First-principles data

optB88-vdW//r²SCAN+rVV10 gives MoOCl4 adsorbed on a-Al2O3 with a surface OH coverage of 7.2 per nm² (1.11 nm² cell) (remark: not checked against measurements; includes a surface proton's move; one patch of a glass that a learned potential made; the slab has a lower form) a molecular adsorption energy (negative if bound) of -1.55 eV.
r²SCAN+rVV10 + spin-orbit coupling gives complex of Fe_W and a nearby H adatom in unsupported monolayer 2H-WSe2 (remark: the same atoms are lower as another defect; such values missed their lab check) a transition level above valence band (+1/0) of 0.02 eV, a transition level below conduction band (+1/0) of 1.39 eV, a transition level relative to the vacuum level (+1/0) of -5.07 eV, a transition level above valence band (0/-1) of 0.87 eV, a transition level below conduction band (0/-1) of 0.54 eV and a transition level relative to the vacuum level (0/-1) of -4.22 eV.
LAK ΔSCF on r²SCAN geometries gives a Ga atom (neighbours O at 1.84, 1.84 and 1.87 Å; H at 1.56 Å; nearest metal In at 2.99 Å; 1.56 Å from the defect) at interstitial H (charge -1; as H on metal; nearest metals Ga at 1.6 Å, Ga at 2.0 Å, Ga at 2.8 Å, Zn at 3.3 Å and In at 3.4 Å) in amorphous InGaZnO4 of low density (4.75 g/cm³) (remark: not checked against measurements; a learned potential made the glass; usually not the lowest form at this charge; without the cell's charged background, about 0.2 eV higher per unit of positive charge) a core-level Ga 2p binding-energy shift (relative to its element's mean in the defect-free film) of -0.32 eV.
r²SCAN gives Cr at an interstitial site (Cr(i)) in FeSi-type RuSi (P2_13) (remark: a lower state may be missing) a unpaired electrons (charge +4) of 0.0, a unpaired electrons (charge +3) of 3 and a local moment on the Cr atom (charge +3, in its PAW sphere) of 1.59 μB.
a collision-limit estimate on ωB97M(2)//PBE0-D3(BJ) gives the gas-phase reaction GaCl2I → GaClI + Cl (remark: not checked against measurements) a log10 of an upper bound on the high-pressure rate constant in s⁻¹ (200 °C) of -26.5, a log10 of an upper bound on the high-pressure rate constant in s⁻¹ (300 °C) of -18.9 and a log10 of an upper bound on the high-pressure rate constant in s⁻¹ (400 °C) of -13.6.
DLPNO-CCSD(T)/CBS//B3LYP-D4 plus ωB97M-V/SMD solvation gives the cleavage of the Si–O bond by HF in water for the Si(OH)3-OSi(OH)3 cluster model of SiO2 (3 further explicit waters, etchant at 1 mol/L, associative path) (remark: this method missed its lab check) a Gibbs energy of the reactant complex relative to the separated reactants (25 °C) of 24.3 kJ/mol, a Gibbs energy of the first transition state relative to the separated reactants (Si-F forms, 25 °C) of 71.1 kJ/mol, a Gibbs energy of the first intermediate relative to the separated reactants (adduct, 25 °C) of 39.6 kJ/mol, a Gibbs energy of the second transition state relative to the separated reactants (H transfer, 25 °C) of 42.5 kJ/mol, a Gibbs energy of the second intermediate relative to the separated reactants (adduct, 25 °C) of 36.9 kJ/mol and a Gibbs energy of the third transition state relative to the separated reactants (Si-O breaks, 25 °C) of 41.2 kJ/mol.
rev-vdW-DF2//r²SCAN+rVV10 predicts that the reaction MoCl5 → MoCl4* + Cl* (dissociative adsorption) on unpassivated Cu(111) surface (0.88 nm² cell) (remark: r2SCAN+rVV10 missed its lab check on barriers) has an activation barrier (from the adsorbed state) of 0.23 eV, a transition-state energy (relative to the separated reactants) of -2.39 eV and a reverse barrier of 0.42 eV.
HSE06 on r²SCAN geometries predicts that Al-doped 4H-SiC (P6₃mc, 1.0×10²¹ cm⁻³, 2.08% of C sites substituted) (periodic array of neutral dopants, site beside 4 Si (hexagonal), at the undoped r2SCAN lattice, site symmetry 3m, no spin-orbit coupling) (remark: not checked against measurements; another form is close in energy, and other methods may prefer it) has a band velocity relative to the undoped band's (corrected for the array's band folding, valence band, at the level that one hole per dopant would reach) of 0.80, a spectral weight kept by the unfolded band (valence band, at the level that one hole per dopant would reach) of 75 %, a share of the band on Al (valence band, at the level that one hole per dopant would reach) of 0.5 % and a share of the band on the replaced atom before doping (valence band, at the level that one hole per dopant would reach) of 1.6 %.
DLPNO-CCSD(T)/CBS//B3LYP-D4 plus ωB97M-V/SMD solvation predicts that the aqueous cleavage of the Si-O bond of SiH(SiH3)2-OH (a cluster model of silicon) by HF with H3O⁺ (3 further explicit waters, etchant at 1 mol/L, its parts already together, associative path) (remark: this method missed its lab check; no saddle was found, so a constrained structure stands in for it) has a Gibbs energy of the second transition state relative to the separated reactants (Si-O breaks, 25 °C) of 25.7 kJ/mol.
HSE06 on r²SCAN geometries predicts that an O atom (bonded to 4 In and 1 Zn; 2.97 Å from the defect) at an O vacancy holding one H (charge +1; as H on metal; the missing O was bonded to 4 In; nearest metals In at 1.9 Å, In at 2.3 Å, In at 2.3 Å, In at 2.4 Å and In at 3.8 Å) in amorphous multicomponent oxide with In, Ga and Zn cations in a mole ratio of 5:1:6 (remark: such values missed their lab check; a learned potential made the glass) has a quadrupole coupling C_Q of ¹⁷O of 1.18 MHz.
rev-vdW-DF2//r²SCAN+rVV10 gives the reaction O-H* + O-Hf(NEt2)3* → (O)2Hf(NEt2)2* + HNEt2 (later ligand exchange; following O-H* + Hf(NEt2)4 → O-Hf(NEt2)3* + HNEt2; the grafted Hf is bonded to two O of the surface) on hydroxylated m-HfO2(-111) with 2.3 terminal and 2.3 bridging OH groups per nm² (1.31 nm² cell) (remark: not checked against measurements) a reaction energy (to the separated products) of 0.96 eV, a reaction energy (to the separated products, at the best site found) of 0.35 eV, a reaction energy (to the adsorbed products, before desorption) of 0.15 eV and a desorption energy of the gaseous product of 0.82 eV.
r²SCAN+rVV10 on rev-vdW-DF2 geometries predicts that an ordered monolayer of the sulfonic acid C10H5F17O3S (R-SO3H → RSO3* + H*, R = 1H,1H,2H,2H-perfluorodecyl, H* on a surface anion) on clean monoclinic WO3(001) (remark: not checked against measurements; a small difference, which magnifies errors; at one density or more, protons moved, so the layer isn't quite the equation's product) has a reaction energy per added molecule (on going from 1.84 to 3.69 per nm², negative if favourable) of -2.4 eV.
PBE0-D3(BJ) gives gaseous AlCl2(iPr-amd) (iPr-amd: N,N'-diisopropylacetamidinato) a Al-Cl distance (centre to ligand) of 2.111 Å, a Al-N distance (centre to ligand) of 1.893 Å, an intrinsic atomic orbital charge on the central Al of 1.05 e and a Bader charge on the central Al of 2.46 e.
r²SCAN+rVV10 gives polar Pca2₁ Hf0.5Zr0.5O2 with anion-site N at 6.25% and charge-compensating O vacancies at 3.12% of the O sites (stress-free, one quasi-random Hf16Zr16O58N4 cell, single domain, axis 1 the long one and 3 along the polarization as counted from fluorite) a clamped-ion elastic constant C33 of 456 GPa.
r²SCAN+rVV10 gives polar orthorhombic (Pca21) ZrO2 with Y on 6.25% of the cation sites and compensating vacancies on 1.56% of the O sites (stress-free, one quasi-random Zr30Y2O63 cell) (remark: not checked against measurements) a Hill bulk modulus of 207 GPa and a Hill shear modulus of 100 GPa.
r²SCAN+rVV10 predicts that the etch step (*CH2)(*O)2SiF + HF(g) + H2O(g) → (*O)2SiF2 + *CH3 + H2O(g) (HF breaking the Si-C back bond, with H2O as the proton's relay; CH2 in place of one of the site's O neighbours) on hydroxylated (101) surface of α-cristobalite SiO2 with 4.9 single silanol groups nm⁻² (1.63 nm² cell) has a length of the new Si-F bond in the product of 1.58 Å and a length of the new C-H bond in the product of 1.08 Å.